Task: estimate the DFT (PBEsol) result for Ag2AlBSe4 (I-4) (temperature: 300).
Answer: largest principal value of the PBEsol BTE lattice thermal conductivity tensor at 300 K 0.83 W/mK, orientation-averaged κph at 300 K with all elements monoisotopic, from PBEsol Boltzmann transport 0.76 W/mK, proportion of heat-carrying phonon scattering caused by 4-phonon interactions at 300 K (Peierls-Boltzmann equation, DFT-PBEsol) 25.0 %, phonon mean free path at 50% cumulative lattice thermal conductivity at 300 K (BTE, PBEsol) 4.3 nm, κ_lat (a axis, 300 K, PBEsol BTE) 0.83 W/mK and PBEsol phonon thermal conductivity in the b direction at 300 K from Boltzmann transport theory 0.83 W/mK

Task: estimate the linear response in r2SCAN result for monoclinic Zr6ON5 (C2/m).
Answer: electron-phonon coupling parameter λel-ph 1.04

Task: estimate the r2SCAN, from the optical spectrum result for Ta3AlC (Cmcm).
Answer: Drude plasma frequency 3.68 eV

Task: estimate the r2SCAN+rVV10, from the optical spectrum result for cubic NiInSb (F-43m).
Answer: Drude plasma frequency 5.10 eV

Task: estimate the DFT (r2SCAN) result for trigonal Gd3As2Te (P-3m1).
Answer: mean free path above which phonons carry half of the heat at 300 K (Boltzmann transport, r²SCAN) 59.7 nm and 4-phonon to total scattering rate ratio for heat-carrying modes (phonon BTE, r2SCAN, 300 K) 8.7 %

Q: What does DFT (r2SCAN) give for monoclinic Ca2AlPN4(10-2) surface (P2_1/m)?
A: The E_surf is 1.4 J/m2.

Task: estimate the r2SCAN+rVV10 result for orthorhombic Y3InSe6 (Cmc2_1).
Answer: formation enthalpy -1.8 eV/atom

Q: What does DFT (r2SCAN) give for tetragonal CaPdF4 (I4/mcm)?
A: The optical dielectric constant is 2.78.

Task: estimate the r2SCAN with the coupling to phonons result for cubic CaIn7 (Fm-3m).
Answer: γ (r2SCAN, with SOC correction if any) 20.43 mJ/(mol K²)

Task: estimate the the bands' velocities (r2SCAN, with PBEsol's spin-orbit correction) result for Y3ThBi4 (Cmmm).
Answer: plasma energy ħω_p (r2SCAN) 3.23 eV

Q: What does DFT (r2SCAN) give for pyrite-type RhSe2?
A: The theoretical density is 7.83 g cm⁻³, the formation energy ΔEcp relative to the most competing phases is 62 meV atom⁻¹, the cohesive energy per atom is 3.95 eV/atom and the total DOS at the Fermi energy is 0.74 per eV per atom.
Experiment gives it a density of 8.03 g/cm³ (pyrite, powder, experimental density).

Task: estimate the DFT (r2SCAN) result for Sc4Ni4Ge7 (I4/mmm).
Answer: average volume per atom 15 Å³/atom